Computed values

compound	system	theory	remark	result
gas-phase reaction SiH3N(C(CH3)(NCH3))(CH3) → CH3NC(CH3)NCH2 + SiH4	-	rev-vdW-DF2//PBE0-D3(BJ)	not checked against measurements	enthalpy change for the reaction at 298 K 161.7 kJ/mol
aniline adsorbed on Si(110), with one H on each top Si atom	molecularly adsorbed at 0.80 per nm²	r²SCAN+rVV10	not checked against measurements	adsorption energy (negative if bound) -0.49 eV